Calculated properties

compound  case  method  net atomic charge of iron in the Hirshfeld scheme [e]  least positive Hirshfeld charge on one acetylacetonato ligand [e]  most positive Hirshfeld charge on one acetylacetonato ligand [e]  Hirshfeld ρ_s(Fe)  lowest Hirshfeld spin population on one acetylacetonato ligand  highest Hirshfeld spin population on one acetylacetonato ligand
gaseous Fe(acac)3⁻  quintet, anion of: tris(acetylacetonato)iron  ωB97X-D3(BJ)  0.39  -0.47  -0.46  3.68  0.10  0.11